Simulation summary

Within PBEsol on HSE06 geometries, Hf on La's site next to N on O's site in hexagonal La2O3 in P-3m1 (charge +1, spin 1/2, on the O site with 6 La at a mean 2.73 Å, about C1 symmetry, nucleus: La with 6 O at 2.36 to 2.77 Å and 1 N at 2.65 Å, 2.65 Å from the atom with the most spin) (remark: this charge is never the stable one; the isotropic part lacks core polarization) is found to have an isotropic part of the ¹³⁹La hyperfine tensor of 110 MHz and an anisotropic ¹³⁹La hyperfine coupling constant b (A∥ = a + 2b) of 42.6 MHz.